First-principles data

MoO2Cl2 adsorbed at the bare TiN(111) surface terminated by Ti atoms (molecular adsorbate, areal density 1.08 nm⁻²) was studied in rev-vdW-DF2 (remark: the same calculation in r2SCAN+rVV10 missed its lab check; partly dissociated, with a bond stretched by over 18%; at best metastable, as a reacted form is lower in r2SCAN+rVV10), where its adsorption energy (negative if bound) equals -7.74 eV.
A Ga atom (bonded to 4 O; 3.12 Å from the defect) at interstitial H (charge -1; as H on metal; nearest metals Ga at 1.5 Å, Ga at 1.8 Å, Ga at 3.0 Å, Ga at 3.1 Å and Ga at 3.2 Å) in amorphous Ga-Zn-O with Ga:Zn = 5:1 was studied in LAK on r²SCAN geometries (remark: such values missed their lab check; a learned potential made the glass; usually not the lowest form at this charge), where its ⁷¹Ga C_Q equals 31.5 MHz.
Within r²SCAN on r²SCAN+rVV10 geometries, a C atom (bonded to H, C and N; C-C 1.36 Å, C-N 1.37 Å) of intact adsorbed imidazole on Ru(0001) with one hcp-bound O atom per four top-layer Ru atoms (2×2 periodicity) (adsorbate coverage of 0.99 per nm²) is found to have a ground-state QTAIM charge of C of 0.24 e.
one Sb atom on free-standing monolayer 1H-WS2 with a vacancy of one W and all its six S neighbours was studied in rev-vdW-DF2 on r²SCAN+rVV10 geometries (remark: the same calculation in r2SCAN+rVV10 missed its lab check; the empty opening is metastable), where its E_sheet + E_free atom − E_sheet+atom at the most stable site equals 7.26 eV and its energy relative to an adatom on the pristine sheet at its deepest site equals -6.97 eV.
a free-standing (111) film of 5 cation layers cut from non-polar orthorhombic (Pbcn) ZrO2 (indexed on a 5.0 × 5.6 × 5.2 Å cell, with 2 H2O taken up on each face per 48 Å² cell) was studied in PBEsol on r²SCAN+rVV10 geometries (remark: not checked against measurements), where its E(parent bulk) − E(monoclinic P21/c bulk) equals 159.5 meV per cation.
Within LC-ωPBE, the •Si≡Si3 defect near the Si2N2O/Si(001) interface (1.0 Å into the Si from interface 2, total charge 0, reaction: Si• + H2 → Si-H + H) (remark: one path at one site in one model; the released atom ends up bonded, not free; an end point may not be fully relaxed; the same calculation in HSE06 missed its lab check) is found to have a forward barrier height of 0.82 eV.
Within TASK, an O vacancy with one extra H atom near the interface between (001)-oriented bixbyite In2O3 and an amorphous Al2O3 overlayer (at a depth of 1.9 Å in amorphous Al2O3 from interface 1) (remark: one site in one model; shallow levels aren't counted; the passivant doesn't stay bonded at the defect; includes a wider rearrangement of the stack; its depth differs with its charge) is found to have an energetically favored defect charge across the full bandgap of bixbyite In2O3 of 3 e.
Within r²SCAN+rVV10, a free-standing (101)-oriented film of polar orthorhombic HfO2 (Pmn21, 2 cation layers thick) (indexed with a = 3.4 Å, b = 5.1 Å, c = 3.8 Å, no adsorbates, positive and negative faces defined by the polarization of the unrelaxed slab) (remark: not checked against measurements; the film left that phase as it relaxed, and what it became depends on the search) is found to have a layer-averaged bond length for cation layer 1 (layer 1 at the positive polar face) of 2.023 Å and a layer-averaged bond length for cation layer 2 (layer 1 at the positive polar face) of 2.023 Å.
Within HSE06-D3(BJ)//r²SCAN+rVV10, the reaction O-H* + IiPr → O* and (IiPr·H)* (IiPr = 1,3-diisopropylimidazol-2-ylidene) on SiOCH, modeled as methylated amorphous SiO2 with 2.8 Si-CH3 and 1.4 OH per nm² (lateral cell area: 1.45 nm²) (remark: not checked against measurements; one patch of a glass that a learned potential made; the slab may have a lower form) is found to have a final-state energy with products adsorbed, relative to reactants at infinite separation of -1.64 eV.
Within r2SCAN, the recoil ejection of GeCl from the surface of Cl-covered Si0.5Ge0.5(100)(2×1) (two Cl per dimer, one on each atom) (kick 25° from the outward normal at a random open azimuth to the group GeCl as a whole, which has 2 Ge-Ge and 1 Ge-Si bonds to the surface and whose Ge lies 2.05 Å below the highest atom, 1.22 nm² cell at 0 K) (remark: not checked against measurements) is found to have a ΔE for removal of neutral GeCl to infinity (all atoms frozen) of 5.07 eV.
Within LAK on r²SCAN geometries, an H atom (neighbours Zn at 1.74 Å (which has 4 O), Zn at 1.79 Å (4 O), In at 2.30 Å (6 O); nearest O at 2.24 and 2.36 Å) with the most spin in its sphere at interstitial H (charge 0; as H on metal; nearest metals Zn at 1.7 Å, Zn at 1.8 Å, In at 2.3 Å, In at 2.7 Å and Zn at 3.5 Å) in amorphous In-Zn-O with In:Zn = 1:2 (remark: a learned potential made the glass; this form is never the stable one in HSE06) is found to have an isotropic ¹H HFCC of 766 MHz, a weakest principal hyperfine coupling to the hydrogen-1 nucleus of 763 MHz, an intermediate-magnitude principal value of the ¹H hyperfine tensor of 766 MHz and a ¹H hyperfine coupling tensor principal component (largest in magnitude) of 768 MHz.
The reaction OH* + EtSH → SEt* + H2O (surface group's replacement) on hydroxylated hexagonal La2O3(0001), with 10.0 OH per nm² (1.20 nm² cell) was studied in HSE06-D3(BJ)//r²SCAN+rVV10 (remark: not checked against measurements), where its adsorption energy before reaction (negative if bound) equals -0.65 eV.
the GaH(AsH3) + H⁺ + 2e⁻ channel in the electron ionization of gas-phase GaH2(AsH3) was studied in CCSD(T)//ωB97X-D3(BJ) (remark: not checked against measurements), where its reaction threshold energy from thermochemistry at 0 K equals 15.43 eV.
Within r²SCAN on r²SCAN+rVV10 geometries, a C atom (in C3H7O; bonded to 3 H and C; one of 2 alike) of reacted acetone (turned into C3H7O (with H from the slab, on Si)) on Si(100)-(2×1), with one H on each dimer atom (coverage 0.85 per nm²) (remark: other products may be lower) is found to have a ground-state QTAIM charge of C of 0.10 e, a Q_Bader of C (final state, incl. core-hole charge) of -1.10 e, an adsorbate Bader electron gain in the core-hole state (overstates charge transfer) of 0.11 and a spread of the C 1s initial-state shifts across like atoms (highest minus lowest) of 0.06 eV.
Within HSE06 on r²SCAN geometries, an In atom (bonded to 5 O and 1 H; to 6 O without the defect; 1.91 Å from the defect) at an O vacancy holding one H (charge +1; as H on metal; the missing O was bonded to 2 In and 1 Ga; nearest metals Ga at 1.6 Å, In at 2.2 Å, In at 2.6 Å, In at 3.2 Å and In at 3.6 Å) in amorphous multicomponent oxide with In, Ga and Zn cations in a mole ratio of 3:1:1 (remark: such values missed their lab check, which had only other elements; a learned potential made the glass) is found to have an indium-115 quadrupolar coupling C_Q of -95 MHz.
ZrCp(NMe2)3 adsorbed on bare amorphous InGaZnO4 (coverage 0.86 per nm², reacted: split into ZrC9H17N2 (on O and Zn) and C2H6N (on Ga), 1 Zr-N bond opened) was studied in RPBE-D3//r²SCAN+rVV10 (remark: not checked against measurements; one small patch, and a learned potential made the glass; other products may be lower), where its reaction energy for chemisorption from the gas, with reaction at the surface (negative = exothermic) equals -3.44 eV.
Within HSE06, O replacing F (O_F) in fluorite CaF2 (ground-state configuration in each charge state) (remark: a doubtful state; not checked against measurements) is found to have a ΔE^f (q = +1, EF = Ev, hydrostatic, ΔV/V0 = -1.5%) of 60 meV, a ΔE^f (q = +1, EF = Ev, hydrostatic, ΔV/V0 = +1.5%) of -61 meV, a formation energy shift for q = +1 at EF = EV under -2% in-plane biaxial strain on (001), energetically preferred orientation of 109 meV, a formation energy shift for q = +1 at EF = EV under +2% in-plane biaxial strain on (001), energetically preferred orientation of -111 meV, a change in defect formation energy at -1% strain under uniaxial stress along [110] for charge state +1, most favorable orientation, Fermi level at the VBM of 14 meV and a change in defect formation energy at +1% strain under uniaxial stress along [110] for charge state +1, most favorable orientation, Fermi level at the VBM of -34 meV.
zinc at the coincidence-lattice interface of ruthenium (0001) with the nitrogen-terminated (111) face of TiN (substitution at the most open Ru site, coverage one solute per 1.01 nm², 16 and 13 surface cells matched, relative rotation 13.9°, TiN strained 0.3% and 0.3%) was studied in r2SCAN (remark: not checked against measurements; an idealized interface, with no sites tried inside the TiN), where its segregation energy relative to a substitutional site in bulk Ru (negative = favorable segregation) equals -0.34 eV.
Within r2SCAN, BaPb [Cmcm] (relaxed using the r2SCAN functional, c the shortest axis and b the longest) is found to have a ρλ along the a axis at constant λ of 54.4 ×10⁻¹⁶ Ω m², a resistivity–mean free path product for transport along b, constant-λ approximation of 179 ×10⁻¹⁶ Ω m², a ρλ along the c axis at constant λ of 39.0 ×10⁻¹⁶ Ω m² and a resistivity-mean free path product ρλ in the constant-λ approximation (from the orientationally averaged conductivity) of 60.5 ×10⁻¹⁶ Ω m².
The reaction N-[C2H6ClSi]* + Hf(NMe2)4 → N-Hf(NMe2)3* + [C2H6ClSi]NMe2 (Hf(NMe2)4 = tetrakis(dimethylamido)hafnium) at a full inhibitor layer of dichlorodimethylsilane (bound by SiMe2Cl2 + H* → SiC2H6Cl* + HCl; 2.6 per nm²), less one molecule per cell, on amorphous Si3N4 with 4.3 NH2 and 4.3 NH per 100 Å² of surface (lateral cell area: 1.16 nm²) was studied in r²SCAN+rVV10 (remark: not checked against measurements; a higher saddle may lie on the way; an unconfirmed saddle; its edge-sharing tetrahedra may be unusually reactive; one patch of a glass that a learned potential made; the slab has a lower form), where its ΔE‡ relative to the separated reactants equals 2.04 eV and its transition-state energy relative to the adsorbed state equals 2.94 eV.
O-site vacancy in 2:1 In:Zn amorphous oxide (cation atomic ratio) (N = 168 atoms, sample 3, EF − E_CBM = 0, with respect to ½O2) was studied in r2SCAN (remark: a learned potential made the glass; not checked against measurements; corrected for the glass's own relaxation), where its E_f at the most stable site (q = +2) equals 1.09 eV.
An O atom (bonded to 2 In and 1 Ga; 2.73 Å from the defect) at an O vacancy holding one H (charge -1; as H on metal; the missing O was bonded to 2 In and 1 Ga; nearest metals In at 1.7 Å, In at 1.8 Å, In at 2.1 Å, In at 3.0 Å and In at 3.6 Å) in amorphous In-Ga-Zn oxide (In:Ga:Zn = 4:1:1) was studied in r2SCAN (remark: not checked against measurements; a learned potential made the glass; it may ionize in a larger cell; metals trap two of the electrons, and in HSE06 such forms are almost never as stable as charge +1; without the cell's charged background, about 0.2 eV higher per unit of positive charge; with the core hole its sign may differ), where its O 1s BE shift (initial state only) vs. mean O BE of the defect-free film equals -0.09 eV and its initial-state oxygen 1s core-electron binding energy minus that of the same atom without the defect equals 0.20 eV.
Within PBE0-D3(BJ)//ωB97X-D3(BJ), gaseous MoMeF2⁺ (triplet, cation of: difluoro(methyl)molybdenum) (remark: the singlet is spin-contaminated, so the true gap is probably about twice this) is found to have a singlet–triplet electronic energy gap (ES − ET) of 0.35 eV.
Within HSE06 on r²SCAN+rVV10 geometries, vacancy-compensated Sr-doped Pca2₁ ZrO2, Sr on 3.12% of cation sites and vacancies on 1.56% of O sites ((001) epitaxial film, +1% biaxial strain, alloy modeled by one Zr31SrO63 SQS, polarization reversal of 32 formula units along the lowest path found without constraints) (remark: not checked against measurements) is found to have a switching barrier Eb of 18.6 meV per formula unit.